Calculated properties

r2SCAN+rVV10 run on low-cristobalite SiO2(101) surface with 4.9 Cl per 100 Å², etch step (*O)3SiCl + HCl(g) + H2O(g) → (*O)2SiCl2 + *OH + H2O(g) (HCl breaking the Si-O back bond, with H2O as the proton's relay), supercell cross-section 1.63 nm² finished: slab HOMO energy vs. vacuum before the reaction step = -8.57 eV, slab conduction band minimum (CBM) including surface states, relative to vacuum, before reaction = -1.77 eV, transition-state shift in the cell's outward dipole moment, referenced to the surface before the step = 0.20 e Å